Computed values

Calculations on SnCdCu2TeS3 (Cm) with r2SCAN+D3(BJ) yield an average volume per atom of 22.8 Å^3/atom.
Calculations on Sr4Br3Cl5 (Pm) (+3.6% shear strain between [100] and [010]) with HSE06 hybrid DFT yield a calculated Eg (direct) of 6.173 eV.